DFT results

Compound  Symmetry  Functional  Result  measured
RbInS₂  R3̄m  PBEsol  isotropic shear modulus μ (Hill approximation) 23.81 GPa; VRH Young's modulus 61.30 GPa; elastic stiffness constant C11 80.27 GPa; elastic stiffness constant C12 36.74 GPa; elastic stiffness constant C13 28.38 GPa  -
Zn₄TaNbO₉  P3c1  PET-OMat-S (machine-learned potential)  isotropic shear modulus μ (Hill approximation) 49.17 GPa; VRH Young's modulus 132.7 GPa; elastic stiffness constant C11 249.1 GPa; elastic stiffness constant C12 136.3 GPa; elastic stiffness constant C13 80.59 GPa; elastic stiffness constant C33 239.2 GPa  -
CdTe (cadmium(II) telluride)  R3m  LDA  isotropic shear modulus μ (Hill approximation) 14.97 GPa; VRH Young's modulus 40.44 GPa; elastic stiffness constant C11 66.44 GPa; elastic stiffness constant C12 36.88 GPa; elastic stiffness constant C13 30.71 GPa  CdTe (F-43m): shear modulus = 14 GPa (polycrystal, 298 K); CdTe (cubic, F-43m): Young's modulus = 36.52 GPa
SnZrSSe3  P21/m  PET-OMAD-S+D3(BJ) (machine-learned potential)  isotropic shear modulus μ (Hill approximation) 25.44 GPa; VRH Young's modulus 63.85 GPa; Poisson's ratio (Hill) 0.255  -
Ga₂Si₄O₁₁  P1̄  MACE-MPA-0+D3(BJ) (machine-learned potential)  isotropic shear modulus μ (Hill approximation) 30.40 GPa; VRH Young's modulus 79.52 GPa; Poisson's ratio (Hill) 0.308  -
Mg₂Sn₃O₈  C2/m  SevenNet-l3i5 (machine-learned potential)  isotropic shear modulus μ (Hill approximation) 46.56 GPa; VRH Young's modulus 122.6 GPa; Poisson's ratio (Hill) 0.317; polycrystalline longitudinal sound velocity 5.746 km s⁻¹; speed of sound (shear waves, polycrystal) 2.975 km s⁻¹; Debye temperature derived from elastic moduli 422.4 K  -
Rb₂Sn₂SbBi  P3m1  SevenNet-l3i5 (machine-learned potential)  isotropic shear modulus μ (Hill approximation) 5.61 GPa; VRH Young's modulus 14.49 GPa; elastic stiffness constant C11 18.38 GPa; elastic stiffness constant C12 7.59 GPa; elastic stiffness constant C13 7.91 GPa; elastic stiffness constant C33 21.41 GPa  -
YRu₂P₂  P4/nmm  PET-OMat-S (machine-learned potential)  isotropic shear modulus μ (Hill approximation) 38.42 GPa; VRH Young's modulus 107.1 GPa; elastic stiffness constant C11 213.7 GPa; elastic stiffness constant C12 165.6 GPa; elastic stiffness constant C13 124.3 GPa; elastic stiffness constant C33 261.6 GPa  -